gas-phase reaction MoCl5 + Si(NH2)(OSiH3)3 → Mo(NHSi(OSiH3)3)Cl4 + HCl, second reactant: a molecular model of an amino group on oxide; surface modeled: silicon oxynitride by ωB97X-D3(BJ) → Mo-Cl distance (reacting bond in the first reactant) 2.28 Å, Mo-Cl Mayer bond order (reacting bond in the first reactant) 1.13, Hirshfeld charge on the Mo in the first reactant 0.65 e, H-N distance (reacting bond in the second reactant) 1.01 Å, H-N Mayer bond order (reacting bond in the second reactant) 0.93
gas-phase silyl group transfer between MoOCl4 and SiHCl3 producing MoO(SiCl3)Cl3 and HCl by ωB97X-D3(BJ) → Mo-Cl distance (reacting bond in the first reactant) 2.27 Å, Mo-Cl Mayer bond order (reacting bond in the first reactant) 1.09, Hirshfeld charge on the Mo in the first reactant 0.82 e, H-Si distance (reacting bond in the second reactant) 1.47 Å, H-Si Mayer bond order (reacting bond in the second reactant) 0.94
gaseous MoCl(OEt)⁻, sextet, anion of: chloro(ethoxo)molybdenum by ωB97X-D3(BJ) → Mo-Cl distance 2.463 Å, Mo-O distance 2.059 Å, Cl-Mo-O angle 173 degrees
reactant-complex minimum on the gas-phase potential energy surface for MoCl5 + Si(OOH)(OSiH3)3 → Mo(OOSi(OSiH3)3)Cl4 + HCl, doublet; second reactant: a molecular model of a hydroperoxide; surface modeled: silica by ωB97X-D3(BJ) → Mo-Cl distance (bond that the reaction breaks) 2.35 Å, Mo-Cl Mayer bond order (bond that the reaction breaks) 0.98, H-O distance (bond that the reaction breaks) 0.98 Å, H-O Mayer bond order (bond that the reaction breaks) 0.90, Mo-O distance (bond that the reaction forms) 3.16 Å, Mo-O Mayer bond order (bond that the reaction forms) 0.03
gaseous MoCl3Br⁺, doublet, cation of: bromotrichloromolybdenum by ωB97X-D3(BJ) → Mo-Cl distance (center to ligand) 2.155 Å, Mo-Br distance 2.291 Å, smallest Br-Mo-Cl angle 107 degrees, largest Br-Mo-Cl angle 111 degrees, smallest Cl-Mo-Cl angle 107 degrees, largest Cl-Mo-Cl angle 114 degrees
gas-phase transition state leading from MoCl5 and cyclic OSiH2OSiH2OSiH2 to Mo(OSiH2OSiH2OSiH2Cl)Cl4, doublet path; second reactant: a molecular model of a siloxane ring of three Si; surface modeled: silica by ωB97X-D3(BJ) → Mo-Cl distance (breaking bond) 2.51 Å, Mo-Cl Mayer bond order (breaking bond) 0.60, Si-O distance (breaking bond) 2.01 Å, Si-O Mayer bond order (breaking bond) 0.43, Mo-O distance (forming bond) 1.96 Å, Mo-O Mayer bond order (forming bond) 0.57
gas-phase reaction MoOCl4 + cyclo[OSiH2OSiH2] → MoO(OSiH2OSiH2Cl)Cl3, second reactant: a molecular model of a siloxane ring of two Si; surface modeled: silica by ωB97X-D3(BJ) → Mo-Cl distance (reacting bond in the first reactant) 2.27 Å, Mo-Cl Mayer bond order (reacting bond in the first reactant) 1.09, Hirshfeld charge on the Mo in the first reactant 0.82 e, Si-O distance (reacting bond in the second reactant) 1.68 Å, Si-O Mayer bond order (reacting bond in the second reactant) 1.06, Hirshfeld charge on the Si at the reaction site in the second reactant 0.5 e
gas-phase ligand exchange MoCp2Cl2 + AlH3 → MoHCp2Cl + AlH2Cl by ωB97X-D3(BJ) → Mo-Cl distance (reacting bond in the first reactant) 2.44 Å, Mo-Cl Mayer bond order (reacting bond in the first reactant) 0.91, Hirshfeld charge on the Mo in the first reactant 0.50 e, Al-H distance (reacting bond in the second reactant) 1.59 Å, Al-H Mayer bond order (reacting bond in the second reactant) 0.95, Hirshfeld charge on the Al in the second reactant 0.49 e
gaseous MoCl6 by PBE0-D3(BJ) → Mo-Cl distance (centre to ligand) 2.278 Å, intrinsic atomic orbital charge on the central Mo 1.27 e, Bader charge on the central Mo 2.34 e
the gas-phase abstraction MoCl4 + H → MoCl3 + HCl by ωB97X-D3(BJ) → Mo-Cl distance (reacting bond in the first reactant) 2.22 Å, Mo-Cl Mayer bond order (reacting bond in the first reactant) 1.12, Hirshfeld charge on the Mo in the first reactant 0.61 e
product-side complex on the gas-phase pathway from MoCl5 + SiH(OSiH3)3 to MoHCl4 + SiCl(OSiH3)3, doublet; second reactant: a molecular model of a hydride; surface modeled: silica by ωB97X-D3(BJ) → Mo-Cl distance (bond that the reaction breaks) 4.71 Å, Mo-Cl Mayer bond order (bond that the reaction breaks) 0.00, Si-H distance (bond that the reaction breaks) 3.54 Å, Si-H Mayer bond order (bond that the reaction breaks) 0.00, Mo-H distance (bond that the reaction forms) 1.64 Å, Mo-H Mayer bond order (bond that the reaction forms) 0.91
the gas-phase protolysis MoOCl4 + N2H4 → MoO(NH2NH)Cl3 + HCl by ωB97X-D3(BJ) → Mo-Cl distance (reacting bond in the first reactant) 2.27 Å, Mo-Cl Mayer bond order (reacting bond in the first reactant) 1.09, Hirshfeld charge on the Mo in the first reactant 0.82 e, H-N distance (reacting bond in the second reactant) 1.02 Å, H-N Mayer bond order (reacting bond in the second reactant) 0.99
gaseous MoCl4(NMe2), name: tetrachloro(dimethylamido)molybdenum by ωB97X-D3(BJ) → Mo-Cl distance (center to ligand) 2.300 Å, Mo-N distance 1.834 Å, smallest Cl-Mo-Cl angle 88 degrees, largest Cl-Mo-Cl angle 163 degrees, smallest Cl-Mo-N angle 98 degrees, largest Cl-Mo-N angle 101 degrees
the gas-phase protolysis MoO2Cl2 + HI → MoO2ClI + HCl by ωB97X-D3(BJ) → Mo-Cl distance (reacting bond in the first reactant) 2.24 Å, Mo-Cl Mayer bond order (reacting bond in the first reactant) 1.00, Hirshfeld charge on the Mo in the first reactant 0.89 e, H-I distance (reacting bond in the second reactant) 1.61 Å, H-I Mayer bond order (reacting bond in the second reactant) 0.99
reaction of MoO2F2 with HCl to form MoO2ClF and HF in the gas phase by ωB97X-D3(BJ) → Mo-Cl distance (new bond in the first product) 2.24 Å, Mo-Cl Mayer bond order (new bond in the first product) 0.99, Hirshfeld charge on the Mo in the first product 0.99 e, H-F distance (new bond in the second product) 0.93 Å, H-F Mayer bond order (new bond in the second product) 0.97
the transition state of the gas-phase silylation MoOCl4 + SiH4 → MoO(SiH3)Cl3 + HCl, singlet path by ωB97X-V → Mo-Cl distance (breaking bond) 2.68 Å, Mo-Cl Mayer bond order (breaking bond) 0.59, H-Si distance (breaking bond) 1.73 Å, H-Si Mayer bond order (breaking bond) 0.33, Mo-Si distance (forming bond) 2.84 Å, Mo-Si Mayer bond order (forming bond) 0.55
the transition state of the gas-phase ligand exchange MoO2Cl2 + SiH(CH3)3 → MoH(O)2Cl + SiCl(CH3)3, singlet path by ωB97X-D3(BJ) → Mo-Cl distance (breaking bond) 2.46 Å, Mo-Cl Mayer bond order (breaking bond) 0.64, Si-H distance (breaking bond) 1.74 Å, Si-H Mayer bond order (breaking bond) 0.34, Mo-H distance (forming bond) 1.76 Å, Mo-H Mayer bond order (forming bond) 0.53
transition state for the gas-phase reaction of MoCl5 with B(OH)(OSiH3)2 to give Mo(OB(OSiH3)2)Cl4 and HCl, doublet path; second reactant: a molecular model of boron's hydroxyl; surface modeled: silica by ωB97X-D3(BJ) → Mo-Cl distance (breaking bond) 2.66 Å, Mo-Cl Mayer bond order (breaking bond) 0.55, H-O distance (breaking bond) 1.33 Å, H-O Mayer bond order (breaking bond) 0.25, Mo-O distance (forming bond) 1.98 Å, Mo-O Mayer bond order (forming bond) 0.65
reaction of MoO2Cl2 with HCOOH to form MoO2(HCOO)Cl and HCl in the gas phase by ωB97X-D3(BJ) → Mo-Cl distance (reacting bond in the first reactant) 2.24 Å, Mo-Cl Mayer bond order (reacting bond in the first reactant) 1.00, Hirshfeld charge on the Mo in the first reactant 0.89 e, H-O distance (reacting bond in the second reactant) 0.97 Å, H-O Mayer bond order (reacting bond in the second reactant) 0.95
gas-phase reaction MoCl5 + Si(OH)(OSiH3)3 → Mo(OSi(OSiH3)3)Cl4 + HCl, second reactant: a molecular model of a lone silanol; surface modeled: silica by ωB97X-D3(BJ) → Mo-Cl distance (reacting bond in the first reactant) 2.28 Å, Mo-Cl Mayer bond order (reacting bond in the first reactant) 1.13, Hirshfeld charge on the Mo in the first reactant 0.65 e, H-O distance (reacting bond in the second reactant) 0.96 Å, H-O Mayer bond order (reacting bond in the second reactant) 0.93
precursor complex in the gas-phase ligand metathesis of MoCl5 with SiH3N(CH3)2 yielding Mo(N(CH3)2)Cl4 and SiH3Cl, doublet by ωB97X-D3(BJ) → Mo-Cl distance (bond that the reaction breaks) 2.28 Å, Mo-Cl Mayer bond order (bond that the reaction breaks) 1.09, Si-N distance (bond that the reaction breaks) 1.81 Å, Si-N Mayer bond order (bond that the reaction breaks) 0.85, Mo-N distance (bond that the reaction forms) 2.36 Å, Mo-N Mayer bond order (bond that the reaction forms) 0.38
the reactant complex of the gas-phase ligand exchange MoOCl4 + AlH3 → MoH(O)Cl3 + AlH2Cl, singlet by ωB97X-D3(BJ) → Mo-Cl distance (bond that the reaction breaks) 2.27 Å, Mo-Cl Mayer bond order (bond that the reaction breaks) 1.18, Al-H distance (bond that the reaction breaks) 1.77 Å, Al-H Mayer bond order (bond that the reaction breaks) 0.37, Mo-H distance (bond that the reaction forms) 1.83 Å, Mo-H Mayer bond order (bond that the reaction forms) 0.54
entrance-channel complex for gas-phase formation of Mo(SiClF2)Cl4 from MoCl5 and SiF2 by insertion, doublet by ωB97X-D3(BJ) → Mo-Cl distance (bond that the reaction breaks) 2.44 Å, Mo-Cl Mayer bond order (bond that the reaction breaks) 0.74, Mo-Si distance (bond that the reaction forms) 3.31 Å, Mo-Si Mayer bond order (bond that the reaction forms) 0.06, Si-Cl distance (bond that the reaction forms) 2.50 Å, Si-Cl Mayer bond order (bond that the reaction forms) 0.47
gaseous MoClBr, name: bromochloromolybdenum by ωB97X-D3(BJ) → Mo-Cl distance 2.264 Å, Mo-Br distance 2.405 Å, Br-Mo-Cl angle 131 degrees